Compound	Symmetry	Case	Functional	Remark	Result
Ti2Cr2C3	C2/m	(001) surface	r2SCAN	-	surface energy 2.26 J/m2
Y4N2Te2S	C2/m	(20-1) surface	r²SCAN+rVV10	-	surface energy 0.88 J/m2
tin rhenium oxide (Sn11ReO24)	Pmmm	-	r2SCAN	-	theoretical band gap 0.05 eV
AgAuS3Te	P21/c	-	HSE06	-	theoretical band gap 1.70 eV
magnesium gallium vanadium oxide (MgGaVO4)	P4122	-	r²SCAN+U	-	volume 10.3 Å³/atom
sodium samarium selenide (NaSmSe2)	R-3m	U: 5, valence: 3	r²SCAN+U, with Sm³⁺ and U = 5 eV	-	position of the highest filled 4f level by r2SCAN+U -4.9 eV
Sc6Cu2Ga intermetallic	Immm	-	r2SCAN	the magnetic order is undecided	net moment 0.04 μB/atom
Ag8Hg4Sn3MoSe16	Cm	-	r²SCAN+rVV10	-	energy of formation -0.23 eV/atom
Th2PdZn16	R3m	(0001) surface	r2SCAN	-	surface energy 1.23 J/m2
Gd2S3-type O3Y2	-	Se in an interstitial position	r²SCAN, against HSE06's band edges	-	defect's donor level, below the conduction-band bottom 2.31 eV; defect's acceptor level, above the valence-band top 2.30 eV; defect's deepest level, from the nearer band edge 1.98 eV
strontium silver tin sulfide (SrAg2SnS4)	I222	-	HSE06	-	net moment 0.00 μB/atom
AlGe2O7Sm	P21/c	-	HSE06	4f levels left out	theoretical least direct gap 5.70 eV; theoretical band gap with spin-orbit coupling 5.44 eV
Ag2BaS4Si	I-42m	-	r2SCAN	-	energy of formation -1.07 eV/atom
CO2Sc3	Immm	-	r²SCAN+rVV10	-	bulk modulus 186 GPa
rubidium indium oxide (Rb3InO3)	P21/c	-	r2SCAN	-	net moment 0.00 μB/atom
lanthanum gallium ruthenium oxide (La7Ga16RuO36)	P1	-	r2SCAN	-	energy of formation -2.48 eV/atom